Calculated properties

We ran optB88-vdW on Hf3TiAuZn in Cm (remark: doubtful: it includes the strain energy of another functional's geometry) and found that its ΔE$_{mix}$ vs. C2/m Hf$_{4}$AuZn and C2/m Ti$_{4}$AuZn is 9.612 meV per atom. We ran DFT-r2SCAN on Hf2Ti2AuZn in Cm (remark: doubtful: it includes the strain energy of another functional's geometry) and found that its ΔE$_{mix}$ vs. C2/m Hf$_{4}$AuZn and C2/m Ti$_{4}$AuZn is 11.98 meV per atom.